DFT-LDA gives intermetallic W3Mo2Ni [Amm2, No. 38] a calculated band gap of 0.0 eV. r²SCAN gives the (100) surface of Ga5NP4 [Imm2] (7.4 Å film) a calculated band gap of 1.8 eV. HSE gives a (100) film of IrNi4 (about 8 Å thick ({310} on the underlying cubic axes), with Cu for the outermost Ni) a calculated band gap of 0.0 eV. r²SCAN gives the (110) surface of Cs3Au2Br [P4/mmm] (5.9 Å film) a calculated band gap of 2.6 eV. r²SCAN gives a (0 0 1) slab of intermetallic Ca3Mg2In2 [Immm, No. 71] (10.5 Å thick) a calculated band gap of 0.0 eV. mBEEF gives the palladium tin arsenide Pd5SnAs2 [Immm, No. 71] a calculated band gap of 0.0 eV. HISS gives the (010) surface of MgCdZnSe3 [Imm2] (6.2 Å film) a calculated band gap of 3.1 eV. GW (G0W0 from r2SCAN) gives a two-dimensional (2D) nanosheet of MoWS2Te2 [P2/m, No. 10] (3-layer stack) a calculated band gap of 0.9 eV. PBEsol+DMFT predicts that a (1 1 0) slab of intermetallic Fe2AgAl3 [P4/mmm, No. 123] (8.1 Å thick) has a calculated band gap of 0.0 eV. HSE gives VPdAg [C2/c] a calculated band gap of 0.0 eV. r²SCAN gives the scandium bismuth telluride Sc4BiTe3 [Pmmm, No. 47] a calculated band gap of 0.0 eV. HSE predicts that a (1 0 0) slab of intermetallic PdAu2In [I-4m2, No. 119] (4.1 Å thick) has a calculated band gap of 0.0 eV. GGA-PBEsol predicts that the (10-10) surface of Ba2LaAg6 [P6/mmm] (14.4 Å film) has a calculated band gap of 0.0 eV. RS-DDH predicts that Al2SrPo4 [I422, No. 97] has a calculated band gap of 1.4 eV. r2SCAN+rVV10 gives a (1 1 0) slab of intermetallic Y3Co2Ni [P4/mmm, No. 123] (7.0 Å thick) a calculated band gap of 0.0 eV. HISS gives a (1 0 0) slab of calcium yttrium silver sulfide CaYAgS3 [P2_1/m, No. 11] (14.6 Å thick) a calculated band gap of 2.2 eV. r2SCAN+D3(BJ)-ATM gives a two-dimensional (2D) nanosheet of hafnium tin platinum selenide HfSnPtSe6 [Cm, No. 8] (2-layer stack) a calculated band gap of 1.1 eV. HISS gives the (010) surface of Pb5S3Te2 [R-3m] (4.3 Å film) a calculated band gap of 2.1 eV. r2SCAN+rVV10 predicts that a (1 0 0) slab of aluminum manganese tungsten oxide Al2MnWO8 [Cmmm, No. 65] (9.3 Å thick) (remark: doubtful: the cell isn't fully relaxed) has a calculated band gap of 0.0 eV. HSE predicts that a (10-10) slab of gadolinium lanthanum oxide GdLa2O3 [P-3m1, No. 164] (9.2 Å thick) has a calculated band gap of 0.0 eV. GGA-PBEsol predicts that a (1 1 0) slab of intermetallic CoAgCu4 [P4mm, No. 99] (5.5 Å thick) has a calculated band gap of 0.0 eV. r²SCAN gives the (111) surface of La6In2N [Fm-3m] (11.6 Å film) a calculated band gap of 0.0 eV. MS2 gives the yttrium scandium nitride YScN2 [I4_1/amd, No. 141] a calculated band gap of 0.3 eV. HISS predicts that a (1 0 0) slab of CuYOSe [P4/nmm, No. 129] (5.8 Å thick) has a calculated band gap of 1.5 eV. Experimentally, bulk CuYOSe (tetragonal, P4/nmm) has an optical gap of 2.58 eV (powder, direct, diffuse reflection). HSE predicts that a (1 0 0) slab of francium rubidium bromide Fr4RbBr5 [Immm, No. 71] (7.7 Å thick) has a calculated band gap of 4.3 eV. HSE predicts that intermetallic Ti8CuNi2Pt [I4/mmm, No. 139] has a calculated band gap of 0.0 eV. RS-DDH gives Ba2N6BrCl [Pm, No. 6] a calculated band gap of 6.4 eV. r2SCAN+D3(BJ)-ATM predicts that the (101) surface of La2Pt2Au [P4/mbm] (12.1 Å film) has a calculated band gap of 0.0 eV. HSE gives intermetallic TaTi3Mo2 [P4/mmm, No. 123] a calculated band gap of 0.0 eV. OFR2 predicts that the molybdenum rhenium sulfide MoReS4 [Pc, No. 7] has a calculated band gap of 0.0 eV. GGA-PBEsol predicts that a (0 1 0) slab of tungsten molybdenum vanadium oxide W2MoVO8 [Cmmm, No. 65] (3.4 Å thick) has a calculated band gap of 0.0 eV. GGA-PBEsol predicts that the potassium sodium gallium telluride KNa2Ga3Te6 [C2/m, No. 12] has a calculated band gap of 0.0 eV.